* the aqueous cleavage of the Si-N bond of Si(NHSiH3)3-NH2 (a cluster model of silicon nitride) by H3PO4 with H3O⁺, 3 further explicit waters, etchant at 1 mol/L, its parts already together, associative path: PBE0-D3(BJ)/SMD//B3LYP-D4 (remark: this method missed its lab check; the change with temperature is unreliable; ωB97M-V's Si-N barriers are far below those from measured etch rates) common logarithm of the transition-state theory (TST) rate per bond per second with 1 molar pre-associated etchant at 80 °C 10.4, common logarithm of the transition-state theory (TST) rate per bond per second with 1 molar pre-associated etchant at 160 °C 11.0